Computed values

According to rev-vdW-DF2, CH₃CHCH₃/C54-TiSi₂(111) (Si-terminated) (remark: this method missed its lab check) has a formation energy w.r.t. CH₄(g) + H₂(g) of 1.41 eV. According to rev-vdW-DF2, Al(CH₃) adsorbed on Mo(110) (in-plane cell area 1.12 nm²) has a work function at a coverage of 8.9 per nm² of 4.80 eV, a Bader net charge per adsorbed species (mean) at 8.9/nm² of 0.48 e, a work function at a coverage of 9.8 per nm² of 4.78 eV, a Bader net charge per adsorbed species (mean) at 9.8/nm² of 0.47 e, a work function at a coverage of 10.7 per nm² of 4.82 eV and a Bader net charge per adsorbed species (mean) at 10.7/nm² of 0.48 e. At the ωB97M-V//r2SCAN+rVV10 level, the reaction O-H* + Ru(EtCp)2 → O-Ru(EtCp)* + EtCpH (Ru(EtCp)2 = bis(ethylcyclopentadienyl)ruthenium) at a full inhibitor layer of (dimethylamino)trimethylsilane (bound by SiMe3(NMe2) + H* → SiC3H9* + C2H7N; 2.5 per nm²) on hydroxylated α-cristobalite SiO₂(101) (4.9 single silanols/nm²) (A = 1.63 nm² per cell) (remark: not checked against measurements; a higher saddle may lie on the way) shows a ΔETS (vs. separated reactants) of 3.13 eV and an activation barrier from the adsorbed state of 3.85 eV. At the rev-vdW-DF2//r2SCAN+rVV10 level, the reaction N-H* + Mo(NtBu)2(NMe2)2 → N-Mo(NtBu)2(NMe2)* + HNMe2 (Mo(NtBu)2(NMe2)2 = bis(tert-butylimido)bis(dimethylamido)molybdenum) at a full inhibitor layer of acetylacetone (enol) (bound by Hacac + NH2* → C5H7O2* + NH3; 3.4 per nm²), less one molecule per cell, on non-crystalline Si₃N₄ with 4.3 surface NH₂ and 4.3 surface NH per square nanometer (A = 1.16 nm² per cell) (remark: not checked against measurements; its edge-sharing tetrahedra may be unusually reactive; one patch of a glass that a learned potential made; the slab has a lower form) shows a reaction energy from the separated reactants to the adsorbed products of 2.17 eV and a ΔEr for non-interacting reactants going to non-interacting products of 1.63 eV. At the LAK + Landauer transport level, the hcp Ru(0001) / fcc Al(111) junction (listed from the bottom up, strained by up to 2.2%, close-packed rows parallel) (remark: the same calculation in r2SCAN missed its lab check; an idealized interface) shows an AR of 1.19 fΩ m², an average probability that an electron coming from the lower Ru is reflected of 67.5 %, a R̄ (incident from top Al) of 61.9 % and a ballistic Landauer conductance per unit area of 0.5440 ×10¹⁵ S/m². At the RPBE//r2SCAN+rVV10 level, the etch step CH2F2(g) → CH2F (on 1 Hf and 1 O) + F (on 1 Hf) (CH2F2 breaking its C-F bond) on HfO₂(-111) (monoclinic phase, bare surface) (surface area of 1.31 nm² per cell) (remark: not checked against measurements) shows a binding energy of the reactant on the surface before reaction (negative if bound) of 0.08 eV and a reaction energy relative to the separated reactants of -1.22 eV. At the r2SCAN+rVV10 level, the reaction [C2H3O2]* + Mo(CO)6 → [C2H3O2]Mo(CO)5* + CO at a full inhibitor layer of acetic acid (bound by AcOH + OH* → C2H3O2* + H2O; 5.4 per nm²) on amorphous Al₂O₃ film surface with an areal OH density of 7.2/nm² (A = 1.11 nm² per cell) (remark: not checked against measurements; one patch of a glass that a learned potential made; the reference layer relaxed to a lower form; the slab has a lower form) shows a ΔETS (vs. separated reactants) of 0.72 eV, an activation barrier from the adsorbed state of 1.29 eV, a reaction energy from the separated reactants to the adsorbed products of 0.16 eV and a ΔEr for non-interacting reactants going to non-interacting products of 0.33 eV. At the PBE0-D3(BJ)//ωB97X-D3(BJ) level, the reaction W(PH₃)(g) + e⁻ → W(g) + PH₃⁺(g) + 2e⁻ (remark: not checked against measurements; includes a large, rough spin-orbit shift; a ground state's spin is unsure; the neutral has a lower form) shows a thermochemical onset at 0 K of 10.40 eV. According to rev-vdW-DF2, the reaction IrI* → Ir* + I* on Ir(111) (remark: this method puts whole depositions too far uphill) has a reaction energy for separately adsorbed reactants and products of 0.17 eV. According to DFT-r2SCAN, oxygen vacancy in TiN(001)/a-Ta₂O₅/TiN(001) stack with oxygen content raised by 5.2 atoms per nm² (interface #1, 6.2 Å from the electrode's outermost atomic layer, in amorphous Ta₂O₅, CN = 3 (Ta), 8.6×10¹³/cm²) (remark: one site in one model) has a charge state of the defect when the electrode sets the Fermi level of 2 e, a number of electrons transferred from the defect to the electrode (Bader) of 0.58 and a shortest Ta-Ta distance across the vacancy of 3.83 angstrom. According to ωB97M-V//r2SCAN+rVV10, the reaction Si-H* + HfCp(OMe)3 → Si-OMe* + HfH(C5H5)(OMe)2 (HfCp(OMe)3 = (cyclopentadienyl)trimethoxohafnium) on Si(100)-(2×1) with H-Si-Si-H surface dimers (one H per dimer atom) (A = 1.18 nm² per cell) (remark: r2SCAN+rVV10 missed its lab check on barriers; the saddle covers only part of the step) has an activation barrier from the adsorbed state of 0.70 eV and a ΔETS (vs. separated reactants) of 0.04 eV. According to ωB97M-V//ωB97X-D3(BJ), gaseous CO2 (name: carbon dioxide) has a proportion of O 2p character in the vertically ionised molecular orbital of 99 % and a r_rms (ionized orbital, vertical ionization) of 1.4 angstrom. According to transition-state theory on ωB97M-V//r2SCAN+rVV10, the reaction O-SnMe3* + H2O → O-SnMe2(OH)* + CH4 (co-reactant's ligand exchange; following O-H* + SnMe4 → O-SnMe3* + CH4; the grafted Sn is bonded to one O of the surface) on OH-covered a-InGaZnO₄ with 6.9 OH nm⁻² (A = 1.16 nm² per surface cell) (remark: r2SCAN+rVV10 missed its lab check on barriers; a lower path may exist; one patch of a glass that a learned potential made) has a log10 of the rate constant in s⁻¹ from the adsorbed state at 300 °C of -2.7 and a log10 of the rate constant in s⁻¹ from the adsorbed state at 400 °C of -0.4. At the r2SCAN+rVV10 level, In-doped wurtzite AlN with In on 8.33% of cation sites, filling adjacent (0001) planes one after another (stress-free Al₄₄In₄N₄₈ supercell, coherent polarization reversal via the layered hexagonal structure) (remark: not checked against measurements) shows a polarisation switching barrier of 273.3 meV per formula unit, a total energy change on polarization reversal with the dopant configuration frozen of 0.0 meV per formula unit and a half the switched polarization along c of 133.3 μC/cm2. According to DFT-PBEsol, V3GeC (Cmcm) (r2SCAN structure, axes a < c < b) has a ballistic-limit conductance per cross-sectional area, current crossing the (001) plane of 0.641 ×10¹⁵ S/m², a ballistic-limit conductance per cross-sectional area, current crossing the (100) plane of 0.388 ×10¹⁵ S/m², a ballistic-limit conductance per cross-sectional area, current crossing the (010) plane of 0.403 ×10¹⁵ S/m², a ballistic-limit conductance per cross-sectional area, current crossing the (110) plane of 0.394 ×10¹⁵ S/m², a ballistic-limit conductance per cross-sectional area, current crossing the (101) plane of 0.466 ×10¹⁵ S/m² and a ballistic-limit conductance per cross-sectional area, current crossing the (011) plane of 0.603 ×10¹⁵ S/m². According to optB88-vdW//rev-vdW-DF2, the reaction SiH3I* → SiH2I* + H* on Si-terminated TaSi2(10-12) (remark: not checked against measurements) has a reaction energy for separately adsorbed reactants and products of -0.96 eV. According to DFT-r2SCAN, an additional ruthenium atom in the amorphous W₂C matrix (initially placed in the largest voids and relaxed, averaged over sites) (remark: a learned potential made the glass) has a q_Bader(Ru) at the energy minimum of -0.25 e, a V_Bader(Ru) at the energy minimum of 14.2 Å3, a magnetic moment of Ru at its equilibrium site of 0.0 Bohr magnetons and a relaxed NN distance around Ru of 2.09 angstrom. According to DFT-r2SCAN, an O atom (bonded to 2 Ga and 1 Zn; 2.80 Å from the defect) at an O vacancy (charge +2; the missing O was bonded to 3 Ga; nearest metals Ga at 2.3 Å, Ga at 2.6 Å, Ga at 2.8 Å, Ga at 2.8 Å and Zn at 2.9 Å) in amorphous oxide with a metal composition of In:Ga:Zn = 1:3:2 (remark: not checked against measurements; a learned potential made the glass; without the cell's charged background, about 0.2 eV higher per unit of positive charge; with the core hole its sign may differ) has an O 1s BE shift (initial state only) vs. mean O BE of the defect-free film of -0.17 eV and an initial-state ΔBE(O 1s) vs. the same atom without the defect of 0.09 eV. At the HISS level, aluminum incorporated on the silicon sublattice (Al_{Si}) in Si₂N₂O (disilicon dinitride oxide) (Cmc2₁, #36) (spin state with total moment 2 μB for defect charge +1 and 1 μB for defect charge 0) (remark: from an extrapolated curve; such barriers missed their lab check, and real ones can be far lower) shows a Marcus hole-capture barrier, q = 0 of 0.10 eV. According to HSE06 on r2SCAN+rVV10 geometries, an M-phase (P21/c) Hf₀.₅Zr₀.₅O₂ (001) film with 6 layers of metal ions and vacuum on both sides (layer-by-layer Hf/Zr alternation, 2 O-to-NH substitution(s) per surface in a 27 Å² cell) (remark: not checked against measurements; sensitive to the arrangement of H; the k-mesh can miss a band edge) has an E_vac − E_CBM(bulk) at the surface with the higher vacuum level of 1.46 eV and an EA (bulk band edge, lower-vacuum-level surface) of 1.02 eV. At the B3LYP-D4/C-PCM level, the intermediate in the aqueous cleavage of the Ge-H bond of Ge(GeH3)3-H (a cluster model of germanium) by OH⁻ (3 further explicit waters, etchant at 1 mol/L, direct path with no adduct; at this point: with the bond broken and a new group on the center) shows a r(Ge–H_leaving) of 3.570 angstrom, a new Ge–O bond length of 1.841 angstrom and an angle between the newly formed bond and the leaving-group bond of 39 deg. According to r2SCAN+rVV10 with HSE06 band edges, ruthenium incorporated on the tungsten sublattice (Ru_{W}) in 2H-tungsten(IV) selenide (remark: such peaks were too low in GaN) has a PL peak position for radiative electron capture by the +1 charge state of 0.76 eV. According to harmonic transition-state theory on optB88-vdW//rev-vdW-DF2, SiH₃Br* → SiH₃* + Br* on W(110) (remark: the same calculation in rev-vdW-DF2 missed its lab check on barriers; it probably has a faster way to split; the saddle is mainly another motion than the bond's breaking; further bonds break past the saddle) has a lg(k_fwd/s⁻¹) at 200 °C of 13.0, a lg(k_fwd/s⁻¹) at 300 °C of 13.1, a lg(k_fwd/s⁻¹) at 400 °C of 13.1, a log10 of the reverse rate constant in s⁻¹ at 300 °C, per site at unit coverages of 4.5 and a log10 of the reactive sticking probability at 300 °C of 0.0. According to ωB97X-D3(BJ), the SiH₂I₂ + Al(C₂H₅)₃ → SiHI₂CH₂CH₃ + AlH(C₂H₅)₂ TS (ligand exchange, gas phase) (singlet PES) has a distance between the Al and H atoms of the bond being made of 1.72 angstrom and a Mayer bond order of the forming Al-H bond of 0.37.